formula & symmetry & system & theory & remark & result \\
\hline
NiC & Cmcm, orthorhombic & - & PBEsol & - & density 7.375 g/cm³; mean distance to the nearest neighbour 1.694 Å; lattice constant a 3.661 Å; lattice constant b 6.918 Å; lattice constant c 2.514 Å; mean distance from C to its 2 nearest neighbours 1.473 Å \\
HfTiMo2CN3 & P3m1, trigonal & 1 + 1 superlattice & MACE-MPA-0 (machine-learned potential) & - & bulk modulus 303 GPa \\
RuOs & P-3m1, trigonal & 2 + 2 superlattice & PBEsol & - & volume 13.6 Å³/atom \\
Ga2SeS & - & isolated sheet, two layers, turned 180°, S over a hollow & LDA & doubtful & ionization energy 5.68 eV \\
CsKSn2I6 & P4/mmm, tetragonal & 1 + 1 superlattice & HSE06@PBE & - & computed band gap 0.93 eV \\
InGaPBi & P3m1, trigonal & - & PBEsol & - & density 6.264 g/cm³; mean distance to the nearest neighbour 2.580 Å; lattice constant a 4.225 Å; lattice constant c 7.279 Å; mean distance from Bi to its 4 nearest neighbours 2.807 Å \\
anti-Ruddlesden–Popper Ca4As2O & - & - & PBEsol & - & computed band gap 1.09 eV \\
LiCdB2 & P-6m2, hexagonal & 1 + 1 superlattice & PET-OMat-S (machine-learned potential) & - & volume 12.6 Å³/atom \\